First-principles data

PBE+U predicts that MgFe2Cr3O8 [R-3m] has a ρ of 4.62 g/cm^3.

r²SCAN predicts that Y2Ni15Ag2 [R-3m] has a ρ of 8.65 g/cm^3, a decomposition energy (negative if stable) of 79 meV per atom, a cohesive energy per atom of 4.51 eV/atom and a density of states at the Fermi level of 1.02 per eV per atom.

In experiments on SiS2 (Ibam), the cohesive energy is 4.21 eV per atom (heats of formation). In experiments on SiS2 (orthorhombic, Ibam), the density is 2.02 g/cm³. r2SCAN+rVV10 predicts that silicon disulfide [P3121, trigonal] has a ρ of 2.41 g/cm^3, a decomposition energy (negative if stable) of 119 meV per atom and a cohesive energy per atom of 4.29 eV/atom.

r2SCAN+rVV10 predicts that Cu1 Li1 O2 [C2/m, monoclinic] has a ρ of 4.66 g/cm^3, a decomposition energy (negative if stable) of 30 meV per atom and a cohesive energy per atom of 4.15 eV/atom.